Simulation summary

crystal & symmetry & case & method & remark & result \\
\hline
asymmetric 40.5° grain boundary (5 -14 3)/(-5 -13 6) (Σ23) in fcc Ag & - & - & LAK + Landauer transport & the same calculation in r2SCAN missed its lab check & specific resistance 0.185 fΩ m²; mean reflection coefficient for electrons 13.9 %; Landauer conductance per unit area 0.7517 ×10¹⁵ S/m² \\
cubic Ta & No. 229 & In solute–vacancy exchange jump into a neighboring Ta site, 2.86 Å hop along (0.5, 0.5, 0.5) in fractional coordinates & RPBE + a wind-force scattering model & the same calculation in r2SCAN missed its lab check; its sign is often wrong in transition metals & K (= Z*_w·ρ, j ∥ jump direction, negative along the electron flow) 85 micro-ohm cm \\
SiMe3(NHSiMe3) adsorbed on Si(100)-(2×1), with one H on each dimer atom & - & molecularly adsorbed at 0.85 per nm² & HSE06-D3//r²SCAN+rVV10 & not checked against measurements & binding energy to the surface (negative if bound) -0.64 eV \\
clean TiN(100) & - & reaction [C4H9S]* + MoOF4 → F* + [C4H9S]MoOF3* at a full inhibitor layer of butanethiol (bound by BuSH → C4H9S* + ½ H2; 5.6 per nm²), 1.78 nm² periodic slab model & rev-vdW-DF2//r²SCAN+rVV10 & not checked against measurements; other bonds change too; the reference layer relaxed to a lower form & E(separated products) − E(separated reactants) 0.71 eV \\